First-principles data

TiMo8 (I4/mmm) was studied in r2SCAN meta-GGA, where its a-axis lattice constant equals 9.453 angstrom, its unit-cell parameter c equals 3.149 angstrom, its mass per unit volume equals 9.623 g/cc, its mean NN distance equals 2.710 angstrom and its shortest nearest-neighbor distance equals 2.684 angstrom.